crystal  space group  case  theory  remark  result
Cd7Sb2Te4  P4_2/nmc, #137  (101) surface plane  r2SCAN+rVV10  may be polar  surface formation energy 0.43 J m⁻²
MnCo5Pt4  C2/m  -  r2SCAN  -  cell volume per atom 13.2 Å3/atom
chalcopyrite CuBS2  -  -  HSE06  -  total magnetic moment per atom 0.00 μB/atom
LiSn4Se8  R3m, #160  -  r2SCAN  -  computed electronic band gap 0.00 eV
Y3ZnPO3F2  R-3m, #166  -  r2SCAN  -  computed electronic band gap 1.54 eV
delta-Ni3Sb  -  (010) surface plane  RPBE  -  ΔE_H (RPBE) -0.61 eV; ΔE_S (RPBE) -1.44 eV; ΔE_H* − ΔE_S* (RPBE) 0.83 eV
B4As3P  Pmn21  -  the RPA on the rivals' mixture (on r2SCAN's orbitals)  -  RPA energy with respect to decomposition products -8 meV/atom
LiAc3MnO6  R-3c, #167  -  r2SCAN0  -  maximum magnetic moment on an individual atom 4.35 μB; μ0M 0.00 T; energetic preference for ferromagnetism over the lowest-lying alternative ordering -1 meV per magnetic atom